a (101)-oriented Ga<sub>10</sub>La<sub>2</sub>Pd surface (I4/mmm) (outermost layer Ga, subsurface Ga, Ga, Ga and La) was studied in r²SCAN, where its directionally averaged tensile surface stress equals 2.0 N/m. Within r²SCAN, a (100)-oriented Cr<sub>2</sub>O<sub>8</sub>TaZr surface (Cmmm) (outermost layer 2 O, subsurface Cr<sub>2</sub>ZrTaO<sub>4</sub>) is found to have a directionally averaged tensile surface stress of 1.0 N/m. Within r²SCAN, a (111)-oriented A15 Nb<sub>3</sub>Rh surface (outermost layer a half layer of Rh, subsurface 3 Nb) is found to have a directionally averaged tensile surface stress of 2.7 N/m. a (001)-oriented GeN<sub>2</sub>Sr<sub>2</sub> surface (Cmce) (outermost layer Ge, subsurface SrN) was studied in r²SCAN, where its directionally averaged tensile surface stress equals 1.0 N/m. Within r²SCAN, a (011)-oriented Ag<sub>3</sub>AuF<sub>8</sub> surface (C222) (outermost layer F, subsurface 3 F) is found to have a directionally averaged tensile surface stress of 0.6 N/m. Within r²SCAN, a (101)-oriented AlMn surface (Pmma) (outermost layer a half layer of Al, subsurface a half layer of Al and Mn) is found to have a directionally averaged tensile surface stress of 1.0 N/m. Within r2SCAN+U+rVV10, a (10-10)-oriented Cl<sub>9</sub>Cs<sub>3</sub>W<sub>2</sub> surface (P6<sub>3</sub>/mmc) (outermost layer a half layer of CsCl, subsurface 2 Cl, CsW, Cl, 2 Cl, Cl, CsW, 2 Cl, CsCl and 2 Cl) is found to have a directionally averaged tensile surface stress of 0.0 N/m. Within r²SCAN, a (010)-oriented Ag<sub>3</sub>AuSr<sub>2</sub> surface (Cm) (outermost layer Ag3AuSr2, subsurface Ag3AuSr2) is found to have a directionally averaged tensile surface stress of 0.5 N/m. Within r²SCAN, a (100)-oriented CaHf<sub>2</sub>Rh<sub>3</sub> surface (P4/mmm) (outermost layer a half layer of CaHf<sub>2</sub>, subsurface 3 Rh) is found to have a directionally averaged tensile surface stress of 2.2 N/m. a (1110)-oriented Mg<sub>2</sub>S<sub>4</sub>SeZn<sub>3</sub> surface (I-4m2) (outermost layer Mg2S4SeZn3, subsurface Mg2S4SeZn3) was studied in r²SCAN, where its directionally averaged tensile surface stress equals 0.2 N/m. a (010)-oriented HLi<sub>4</sub>Si<sub>2</sub> surface (Cmmm) (outermost layer a half layer of Li<sub>2</sub>H, subsurface Li) was studied in r²SCAN, where its directionally averaged tensile surface stress equals 0.3 N/m. Within r²SCAN, a (101)-oriented Au<sub>2</sub>Mg<sub>3</sub>Sn surface (P4/mmm) (outermost layer Au, subsurface Mg) is found to have a directionally averaged tensile surface stress of 1.1 N/m. a (-111)-oriented C<sub>4</sub>H<sub>14</sub>Br<sub>4</sub>N<sub>2</sub>Pb surface (P-1) (outermost layer Br, subsurface HBr, 4 H, H<sub>2</sub>Br, H, C, HBr, N and C<sub>2</sub>NH<sub>3</sub>) was studied in r2SCAN+rVV10, where its directionally averaged tensile surface stress equals 0.0 N/m. a (0001)-oriented GaGeSr surface (P6<sub>3</sub>/mmc) (outermost layer a half layer of Sr, subsurface Ge) was studied in r²SCAN, where its directionally averaged tensile surface stress equals 0.1 N/m. a (001)-oriented AsCu<sub>3</sub>S<sub>4</sub> surface (I-42m) (outermost layer a half layer of Cu, subsurface 2 S) was studied in r²SCAN, where its directionally averaged tensile surface stress equals -0.1 N/m. Within r²SCAN, a (001)-oriented MnPrSi surface (P4/nmm) (outermost layer Pr, subsurface Si) is found to have a directionally averaged tensile surface stress of 1.7 N/m.